{"compound": "Ni₃Cs₂S₄", "space_group": "Fmmm", "method": "r²SCAN+rVV10", "computed bandgap [eV]": 1.14}